Formula, Symmetry, Theory, Remark, Energy of mixing from Ru2AgCu3 and Ru2AgNi3 in the Amm2 structure [meV/atom]
Ru₄Ag₂CuNi₅, "Cm, no. 8", HSE06, doubtful: it includes the strain energy of another functional's geometry, -2.682